Within r²SCAN+rVV10 shifted to the HSE06 gap, double perovskite Cs2CuSbBr6 is found to have a refractive index at long wavelengths of 2.46, an electronic permittivity of 6.04, a refractive index at 589 nm of 3.04, an onset of direct absorption at 1 per μm of 2.40 eV, a calculated onset above band gap of 1.26 eV and an onset of direct absorption at 10 per μm of 2.40 eV.

Within r²SCAN, Cu6Ga6Sn (Immm, No. 71) is found to have a mean Bader basin volume (Cu) of 12.9 Å³, a mean Bader basin volume (Ga) of 15.2 Å³ and a mean Bader basin volume (Sn) of 21.1 Å³.

Within r²SCAN, BaCrS3 (Pnma, No. 62) is found to have an elastic constant (C44) of 23.8 GPa, an elastic constant (C55) of 13.0 GPa and an elastic constant (C66) of 0.9 GPa.

Ag3O2(CO3)2 (P2_1/c, No. 14) was studied in r²SCAN, where its elastic constant (C11) equals 51.7 GPa, its elastic constant (C12) equals 30.1 GPa, its elastic constant (C13) equals 47.8 GPa, its elastic constant (C22) equals 74.5 GPa, its elastic constant (C23) equals 36.3 GPa and its elastic constant (C33) equals 78.6 GPa.